First-principles data

compound, space group, method, remark, result
Pb4Fe3ScO16B4, P2_1/c, r2SCAN+U+rVV10, -, density 6.28 g/cc; formation energy with respect to competing phases 5 meV/atom
LaTaCuSi, Pmma, r²SCAN, -, density 8.32 g/cc; formation energy with respect to competing phases 95 meV/atom; atomization energy per atom 5.54 eV atom⁻¹; total DOS at the Fermi energy 0.70 per eV per atom
Al2FeGe, Amm2, r²SCAN, -, density 4.92 g/cc; formation energy with respect to competing phases 149 meV/atom; atomization energy per atom 3.97 eV atom⁻¹; total DOS at the Fermi energy 0.35 per eV per atom
MoDy2O5, P4/m, HSE06, 4f levels left out, calculated band-gap energy 1.36 eV